At the RPBE ΔSCF on r2SCAN+rVV10 geometries level, a surface Co atom (bonded to 9 Co, and to Ti of the adsorbate; 0.2 Å below the adsorbate-free surface's top heavy atom) beside intact adsorbed TiCl4 on clean (0001) surface of cobalt (adsorbate coverage of 1.19 per nm²) (remark: its lab check passed, but had no case like this; its calibration, in a metal, may not carry over; about the mean of a spin-split line) shows a Co 2p3/2 binding energy (referenced to the Fermi level, calibrated to one measured line) of 778.46 eV.